Crystal; Case; Method; Remark; C_Q(⁷¹Ga) [MHz]
amorphous InGaZnO4 quenched at 3 K/ps; Ga atom (bonded to 5 O at 1.83 to 2.21 Å), defect-free, quenched sample 1; LAK on r2SCAN geometries; "such values missed their lab check; a learned potential made the glass"; -13.2